With r²SCAN+rVV10, we obtain for CsTlPbBi2 in I-4m2, tetragonal an ε″ (interband, 3 eV) of 15 and an ε″ (interband, 5 eV) of 4.6.
With r2SCAN, we obtain for Heusler YMgZn2 an ε″ (interband, 0.5 eV) of 6.8, an ε″ (interband, 0.75 eV) of 11, an ε″ (interband, 1 eV) of 20, an ε″ (interband, 1.25 eV) of 27, an ε″ (interband, 1.5 eV) of 22 and an ε″ (interband, 2 eV) of 11.
Calculations on Sr3Ag4Zn4 in Immm with r2SCAN yield an ε″ (interband, 3 eV) of 3.4 and an ε″ (interband, 5 eV) of 3.1.
With r²SCAN+rVV10, we obtain for In3Se in R-3m, rhombohedral an ε″ (interband, 3 eV) of 13 and an ε″ (interband, 5 eV) of 3.8.
Calculations on Sr3Ag2O5 in Immm, orthorhombic with r2SCAN yield an ε″ (interband, 3 eV) of 1.5 and an ε″ (interband, 5 eV) of 2.3.
With r2SCAN, we obtain for TaNb4Mo5 in P4/mmm, tetragonal an ε″ (interband, 0.5 eV) of 49, an ε″ (interband, 0.75 eV) of 33, an ε″ (interband, 1 eV) of 28, an ε″ (interband, 1.25 eV) of 28, an ε″ (interband, 1.5 eV) of 26 and an ε″ (interband, 2 eV) of 18.
Calculations on WCo2Ni in I4/mmm, tetragonal with r2SCAN yield an ε″ (interband, 0.5 eV) of 74, an ε″ (interband, 0.75 eV) of 51, an ε″ (interband, 1 eV) of 49, an ε″ (interband, 1.25 eV) of 33, an ε″ (interband, 1.5 eV) of 25 and an ε″ (interband, 2 eV) of 30.
With r2SCAN, we obtain for RbNa6Hg4 in P-6m2 an ε″ (interband, 0.5 eV) of 76, an ε″ (interband, 0.75 eV) of 54, an ε″ (interband, 1 eV) of 39, an ε″ (interband, 1.25 eV) of 23, an ε″ (interband, 1.5 eV) of 16 and an ε″ (interband, 2 eV) of 6.0.